First-principles data

Crystal & Space group & Method & Result \\
\hline
Zr$_3$Ir$_2$PtZn$_3$ & P$\bar{6}$2m & r²SCAN & resistivity × MFP, worst axis 19.7 ×10⁻¹⁶ Ω m² \\
K4Ce3DyS8 & R-3m & r2SCAN+rVV10 & in-plane (ab) electron effective mass 1.1 m_e; effective electron mass in the c direction 1.1 m_e \\
NbMoPt$_6$ & Pmm2 & r²SCAN & average partial charge on niobium by Bader partitioning 1.73 e; average partial charge on molybdenum by Bader partitioning 1.28 e; average partial charge on platinum by Bader partitioning -0.50 e \\
ZrIrPdZn & I-4m2 & r²SCAN & average Bader volume per Zr atom 12.2 Å³; average Bader volume per Ir atom 21.4 Å³; average Bader volume per Pd atom 17.5 Å³; average Bader volume per Zn atom 12.2 Å³ \\
PtCu$_4$ & I4/m & r²SCAN & resistivity × MFP, worst axis 9.97 ×10⁻¹⁶ Ω m² \\
Cs$_2$RbH$_3$ & I4/mmm & r2SCAN+rVV10 & energy separation ΔE to the next valence band 0.07 eV \\
NbNi12Ga3 & P4/mmm & r²SCAN & distance between the nearest nickel and gallium atoms 2.48 Å; Ni–Ni nearest-neighbor distance 2.50 Å; distance between the nearest niobium and nickel atoms 2.53 Å \\
La$_2$GeS & I4$_1$/amd & r2SCAN+rVV10 & calculated E$_{gap}$ 0.00 eV \\
RhPd5Pt6 & Immm & r²SCAN & Curie temp. 368 K; T$_{MF}$ 490 K; Weiss temperature 453 K; magnon energy bandwidth 835 meV \\
Au$_5$GeSb$_4$ & I4/mmm & r²SCAN & real part of the dielectric function at 633 nm -26; ε″(633 nm) 21 \\
MnPtTeO$_6$ & P$\bar{3}$1c & r2SCAN+U & bulk modulus B$_0$ 134 GPa \\
V$_6$CrMn$_2$ & C2/m & r²SCAN & distance between the nearest vanadium and manganese atoms 2.53 Å; distance between the nearest vanadium and chromium atoms 2.54 Å; V–V nearest-neighbor distance 2.54 Å \\
Ir$_7$Si & Fm$\bar{3}$m & r²SCAN & reflectivity for light of wavelength 450 nm 69 %; reflectivity for light of wavelength 550 nm 67 %; reflectivity for light of wavelength 633 nm 67 %; reflectivity for light of wavelength 650 nm 67 % \\
Y$_6$Ga$_2$S & P2$_1$/c & r²SCAN & Y 4d partial density of states at the Fermi level per eV per Y atom 0.53; Ga 4s partial density of states at the Fermi level per eV per Ga atom 0.010; Ga 4p partial density of states at the Fermi level per eV per Ga atom 0.18; S 3p partial density of states at the Fermi level per eV per S atom 0.029 \\
AgHgBr$_3$ & Cmc2$_1$ & r2SCAN+rVV10 & distance between the nearest mercury and bromine atoms 2.54 Å; distance between the nearest silver and bromine atoms 2.80 Å \\
PbMnF$_4$ & C2/c & r2SCAN+U & average partial charge on lead by Bader partitioning 1.60 e; average partial charge on manganese by Bader partitioning 1.66 e; average partial charge on fluorine by Bader partitioning -0.81 e \\